SnGeSi2O8 in Pm | DFT-PBEsol | computed VBM–CBM gap: 2.28 eV
PdSe₂ (palladium diselenide) in #205, +3% biaxial strain in (010), no Poisson relaxation | vdW-DF-cx | computed VBM–CBM gap: 0.00 eV [expt.: PdSe2 (orthorhombic, Pbca): band gap = 0.4 eV (polycrystal, thermal gap, p-type)]
Li₂TaNbO₆ in #146, (0001)-plane biaxial strain: +2% | DFT-PBE | strain energy: 8.052 meV/atom | mean in-plane stress σ∥ (positive = tensile): 5.832 GPa
Pb4Ti2Sb2O13 in Imm2, +0.75% biaxial strain in the (100) plane | DFT-PBE | unit-cell parameter a: 7.391 Å | length of lattice vector b: 7.533 Å | lattice constant c: 10.67 Å | theoretical density: 7.691 g/cc | mean nearest-neighbour (NN) spacing: 2.062 Å | minimum first-shell distance around Pb: 2.307 Å